First-principles data

We ran r2SCAN on IrBeB3 (space group Pmn2_1, orthorhombic) and found that its density is 9.37 g/cm³ and its cohesive energy is 6.06 eV/atom.
When β-KSiH3 (space group Pnma) is calculated with r2SCAN, the density is 1.46 g/cm³, the energy above competing phases is 40 meV/atom and the cohesive energy is 2.69 eV/atom.
We ran r2SCAN on CaMg3(CO3)4 (space group R32) and found that its density is 2.89 g/cm³, its energy above competing phases is 5 meV/atom and its cohesive energy is 5.85 eV/atom. Measurements on it find a density of 2.88 g/cm³ (huntite, 299 K, X-ray).
When Ga5Se8 (space group F-43m) is calculated with r2SCAN+rVV10, the density is 5.61 g/cm³, the energy above competing phases is 176 meV/atom, the cohesive energy is 3.32 eV/atom and the states at Fermi level is 0.70 per eV per atom.
We ran r2SCAN on CsMgH3 (space group R-3m, rhombohedral) and found that its density is 3.20 g/cm³, its energy above competing phases is -1 meV/atom and its cohesive energy is 2.21 eV/atom.
We ran r2SCAN on TaW2 (space group Fmmm, orthorhombic) and found that its density is 18.44 g/cm³, its energy above competing phases is 51 meV/atom, its cohesive energy is 8.03 eV/atom and its states at Fermi level is 0.41 per eV per atom.
We ran r2SCAN on SrCaCo2N2 (space group P4/mmm, tetragonal) and found that its density is 4.65 g/cm³, its energy above competing phases is 34 meV/atom and its cohesive energy is 4.44 eV/atom.
We ran r2SCAN on Zr2AsSe (space group P4/mmm) and found that its density is 6.84 g/cm³, its energy above competing phases is 218 meV/atom, its cohesive energy is 5.42 eV/atom and its states at Fermi level is 0.64 per eV per atom.